crystal & symmetry & theory & density [g/cm³] & mean distance to the nearest neighbour [Å] & lattice constant b [Å] & lattice constant c [Å] & β of the conventional cell [°] & mean distance from the Sb site to its first shell of neighbours [Å] \\
\hline
Sb4N3F3 & C2/m & DFT-PBEsol & 6.430 & 2.179 & 3.489 & 9.329 & 132.3 & 2.237 \\